Simulation summary

We ran r2SCAN on an O atom (bonded to 1 In, 1 Ga and 1 Zn; 2.54 Å from the defect) at interstitial H (charge -1; as a hydroxyl; nearest metals Zn at 2.3 Å, Ga at 2.3 Å, In at 2.6 Å, In at 2.8 Å and In at 2.8 Å) in low-density non-crystalline InGaZnO4 (mass density 4.75 g/cm³) (remark: such values missed their lab check; a learned potential made the glass; it may ionize in a larger cell; metals trap two of the electrons, and in HSE06 such forms are almost never as stable as charge +1; includes a lasting rearrangement of the glass) and found that its nuclear quadrupole coupling constant C_Q of ¹⁷O is 5.00 MHz and its EFG asymmetry parameter η is 0.41.